First-principles data

2H-AlN, Mg–Ca defect pair (MgAl–CaAl), charge 0, spin 1, about Cs symmetry, nucleus: N with 4 Al at 1.86 to 1.90 Å, 2.79 Å from the atom with the most spin, mean of 2 alike / PBEsol on HSE06 geometries (remark: the ground state is unsure) / ¹⁴N isotropic hyperfine coupling constant 0.94 MHz / ¹⁴N anisotropic hyperfine constant b (A∥ = a + 2b) 1.90 MHz / Voronoi atomic spin population ρ 0.072 electrons